Task: estimate the TASK on r²SCAN geometries result for Tl-doped ZnO (P63mc, 2.78% of Zn sites substituted, 1.2×10²¹ cm⁻³) (periodic array of neutral dopants, at the undoped r2SCAN lattice, no spin-orbit coupling) (remark: not checked against measurements; its carriers are neither clearly free nor bound).
Answer: theoretical first moment of the majority-spin Tl s-derived in-gap band, measured from the VBM 1.64 eV, theoretical onset of the majority-spin Tl s-derived gap state above the VBM 1.27 eV, theoretical top of the spin-majority Tl s states within the gap relative to the valence band maximum 1.72 eV, filling of the majority-spin Tl s level in the gap 97 % and localisation on Tl of the majority-spin Tl s defect level in the gap 34 %